Calculated properties

A neutral Ga-on-P antisite (next to 4 Ga) in InGa2Al3P6 (P3m1) (48-atom cell) was studied in DFT (LDA), where its largest spin moment on one atom equals 0.004 μB. monoclinic Bi2FeF8 (100) (No. 12) (9.3 Å film) was studied in HISS, where its largest spin moment on one atom equals 3.427 μB. Within r²SCAN+rVV10, monoclinic CrScNa2Se4 (No. 10) is found to have a largest spin moment on one atom of 3.074 μB. trigonal Ti2TaO6 (11-20) (No. 162) (5.0 Å film) was studied in hybrid DFT (HSE06), where its largest spin moment on one atom equals 0.348 μB. monoclinic NiY2F8 (No. 12) was studied in HSE03, where its largest spin moment on one atom equals 1.792 μB. triclinic MnLiPO5 (No. 2) was studied in DFT (PBEsol), where its largest spin moment on one atom equals 2.230 μB. A Mg_Ag center in monoclinic AgCsTeS3 (No. 14) (1 in 4) was studied in DFT (r2SCAN), where its largest spin moment on one atom equals 0.077 μB. Within DFT (r2SCAN), a neutral W vacancy (site 2 of 2) in W2TiVO8 (Pmm2) (24-atom cell) is found to have a largest spin moment on one atom of 0.758 μB. Within HISS, trigonal BiCoRbCl6 (11-20) (No. 149) (6.7 Å film) (remark: doubtful: the result may have an error that comes from the set-up or the analysis) is found to have a largest spin moment on one atom of 2.679 μB. Within DFT (LDA), Sb substituting for Zn (site 2 of 2) in Zn2SiO4 (R-3) (1 in 12) (remark: doubtful: differences from other cells or methods may come from unequal k-meshes, smearings or other settings) is found to have a largest spin moment on one atom of 0.259 μB. A Mn_V center in hexagonal VNbTa2N4 (No. 187) (1 in 4) was studied in PBEsol+SOC, where its largest spin moment on one atom equals 2.799 μB and its largest orbital moment on one atom, in size equals 0.024 μB. Within DFT (r2SCAN), a neutral F interstitial in CaZn3F8 (Cm) (36-atom cell) is found to have a largest spin moment on one atom of 0.085 μB.